Simulation summary

SnF4 (I-43m) | M06-2X | calculated band gap 9.35 eV
IF5 (Cmc21), +3% biaxial strain in the (001) plane | DD-r²SCANH | calculated band gap 9.69 eV
Al2GaInSb4 (P222) | PBEsol | calculated band gap 0.00 eV
As7GaIn6 (R3), at the lattice parameters of In6GaP7 | PBEsol | calculated band gap 0.27 eV
Bi6Ce2LaSn3 (C2/m), +3% strain along the [010] axis, no transverse cell relaxation | HISS | calculated band gap 0.00 eV
RbFeO6I (P312), at 5 GPa | HSE06 | calculated band gap 3.18 eV
GeSi5 (P-3m1) | GW (G₀W₀@PBEsol) | calculated band gap 0.78 eV
Fe3Ni7 (C2/m) | r²SCAN | calculated band gap 0.00 eV
MnFe2In3 (P4/mmm) | HSE06 (remark: not the ground state) | calculated band gap 0.00 eV
AlAs4GaIn2 (I-42m) | HSE06 | calculated band gap 1.06 eV
Pb7Se4SnTe4 (Pm) | HSE06 | calculated band gap 0.73 eV
Fe3AlInSi3 (P-1), +2% biaxial strain in the (001) plane, other dimensions held | PBEsol0 (remark: doubtful) | calculated band gap 1.54 eV